Computed values

CsBi$_{2}$Br$_{7}$ (No. 2); r2SCAN+rVV10; elastic stiffness C11: 22.1 GPa; elastic stiffness C12: 10.7 GPa; elastic stiffness C13: 11.9 GPa; elastic stiffness C22: 24.9 GPa; elastic stiffness C23: 11.5 GPa; elastic stiffness C33: 27.3 GPa